Computed values

In-doped rocksalt Zn₀.₆₇Mg₀.₃₃O with In on 8.33% of cation sites and charge-compensating cation vacancies on 4.17%, relaxed lattice parameters and positions (zero stress), one Zn₂₆Mg₁₆In₄O₄₈ SQS, no configurational averaging / r²SCAN+rVV10 / effective coordination number of O: 5.7 / mean bond length of O: 2.123 Å
amorphous In-Zn oxide (In:Zn = 1:2), Zn atom (bonded to 3 O; to 4 O without the defect; 1.71 Å from the defect) at an O vacancy (charge 0; the missing O was bonded to 2 In and 2 Zn; nearest metals Zn at 1.7 Å, In at 2.1 Å, In at 2.1 Å, Zn at 2.7 Å and Zn at 3.3 Å) / r2SCAN meta-GGA (remark: not checked against measurements; a learned potential made the glass; it may ionize in a larger cell; with the core hole its sign may differ) / initial-state Zn 1s binding-energy shift (relative to its element's mean in the defect-free film): 0.69 eV / initial-state Zn 1s binding-energy shift (relative to the same atom without the defect): 0.63 eV
wurtzite AlN (space group P63mc), Sc on Al's site next to interstitial N, charge +2, spin 1/2, about Cs symmetry, nucleus: Sc with 6 N at 2.00 to 2.34 Å, part of the defect, 2.33 Å from the atom with the most spin / r²SCAN on HSE06 geometries (remark: not checked against measurements) / quadrupole coupling eQVzz/h of ⁴⁵Sc: -44.8 MHz
the gas-phase protolysis TiCl3F + HF → TiCl2F2 + HCl / ωB97M-V//ωB97X-D3(BJ) (remark: this method missed its lab check on transition metals' reaction enthalpies) / reaction enthalpy at 298 K: -29.9 kJ/mol / Gibbs energy of reaction at 100 °C and 1 bar: -32.1 kJ/mol / Gibbs energy of reaction at 200 °C and 1 bar: -32.8 kJ/mol / Gibbs energy of reaction at 300 °C and 1 bar: -33.4 kJ/mol / Gibbs energy of reaction at 400 °C and 1 bar: -34.1 kJ/mol
baddeleyite-type hafnium(IV) oxide, Sr–Ta complex (Sr_Hf–Ta_Hf), charge -2, spin 1/2, about C1 symmetry, nucleus: O with 1 Ta at 2.04 Å and 2 Hf at 2.06 to 2.12 Å, 2.04 Å from the atom with the most spin / HSE06 hybrid DFT / principal ¹⁷O hyperfine value (smallest in size): -3.22 MHz / principal ¹⁷O hyperfine value (middle in size): 6.30 MHz / principal ¹⁷O hyperfine value (largest in size): 8.08 MHz / core-polarization part of the isotropic ¹⁷O hyperfine coupling: 0.99 MHz
monoclinic zirconium(IV) oxide, Mg–vacancy complex (Mg_Zr–V_O), charge +1, spin 1/2, on the O site with 3 Zr at a mean 2.09 Å, about C1 symmetry, nucleus: O with 2 Zr at 2.01 to 2.12 Å and 1 Mg at 2.12 Å, 2.57 Å from the atom with the most spin / DD-PBE0 on HSE06 geometries (remark: this charge is never the stable one) / isotropic ¹⁷O hyperfine coupling a: -17.8 MHz / axial ¹⁷O hyperfine coupling b (A∥ = a + 2b): -13.7 MHz / quadrupole coupling eQVzz/h of ¹⁷O: 1.70 MHz / net spin on the atom (in its Voronoi cell): 0.080 electrons
HI(ads) → H(ads) + I(ads) over Mo(110) at 3.6 nm⁻² PF₃ precoverage, 1.12 nm² surface supercell / optB88-vdW//rev-vdW-DF2 (remark: the same calculation in rev-vdW-DF2 missed its lab check on clean surfaces' barriers; any barrier to entering the layer is left out; the saddle is mainly another motion than the bond's breaking) / energy of the transition state relative to the gas-phase reactant: -1.01 eV
amorphous gallium zinc oxide with an atomic Ga:Zn ratio of 2:1, O atom (bonded to 1 Ga and 2 Zn; to 1 Ga and 3 Zn without the defect; 3.13 Å from the defect) at an O vacancy holding two H (charge 0; as two H on metals; the missing O was bonded to 2 Ga and 2 Zn; nearest metals Ga at 2.2 Å, Ga at 2.4 Å, Zn at 2.5 Å, Zn at 2.6 Å and Ga at 3.6 Å) / r2SCAN meta-GGA (remark: such values missed their lab check; a learned potential made the glass) / quadrupole coupling C_Q of ¹⁷O: 4.22 MHz / field-gradient asymmetry η: 0.64
gallium monoarsenide, Clᵢ migration, path: the lowest for long-range travel, charge -1 / HSE06 hybrid DFT (remark: the same calculation in r2SCAN missed its lab check) / migration volume (positive if pressure raises the barrier): 2.8 Å³ / slope of the migration barrier with tensile biaxial strain in the (001) plane (minimum over orientations): -18 meV/% / slope of the migration barrier with tensile biaxial strain in the (001) plane (maximum over orientations): -8 meV/% / slope of the migration barrier with tensile strain under uniaxial stress along [110] (minimum over orientations): -60 meV/% / slope of the migration barrier with tensile strain under uniaxial stress along [110] (maximum over orientations): 43 meV/%
an isolated pair of neutral Hf and Tl atoms, lowest electronic state found, spin-unrestricted / scalar-relativistic PBE0 (remark: unlike r2SCAN's) / net number of unpaired spins (1.6 Å apart): 1
gas-phase dissociation CrO2(OH)(OtBu)⁺ → CrO2(OH) + OtBu⁺ (rearranged) / ωB97M-V//ωB97X-D3(BJ) (remark: not checked against measurements; the double hybrid and the other functionals disagree; the ion is at best metastable) / dissociation energy at 0 K: -0.98 eV
SiO₂ on pseudomorphic Si₀.₅Ge₀.₅(001) with the in-plane lattice constant of Si, Si dangling bond (backed by two Si and one Ge, a model of the Pb1 centre) near the interface, 1.0 Å into the Si0.5Ge0.5 from interface 1, total charge 0, reaction: Si• + HF → Si-F + H / HISS (remark: one path at one site in one model; a route with other bond changes is lower; the released atom ends up bonded, not free; not checked against measurements) / forward barrier: 2.01 eV / reverse barrier: 1.70 eV